crystal & system & method & remark & result \\
\hline
reaction Cu(CH3C(O)CHC(CH2)O)(P(CH3)3)* → Cu(P(CH3)3)* + CH3C(O)CHC(CH2)O* on Al/Cu-terminated θ-CuAl2(101) & - & rev-vdW-DF2 & the saddle has no imaginary mode on a rigid slab; DFT didn't follow the whole path; an earlier saddle may be higher & Cu-O distance in the transition state (breaking bond) 2.41 Å; net Bader charge on the adsorbate in the transition state -1.72 e; zero-point correction to the forward barrier -0.02 eV \\
reaction Cu(hfac)2* + H* → Cu(hfac)* + Hhfac* on Al/Cu-terminated η2-CuAl(001) (axes b < c < a) & Hhfac: hexafluoroacetylacetone (enol), hfac: hexafluoroacetylacetonate & rev-vdW-DF2 & - & Cu-O distance in the transition state (breaking bond) 2.46 Å; O-H distance in the transition state (forming bond) 1.26 Å; magnitude of the transition state's imaginary frequency (rigid slab) 1355 cm-1; net Bader charge on the adsorbate in the transition state -2.92 e; zero-point correction to the forward barrier -0.08 eV \\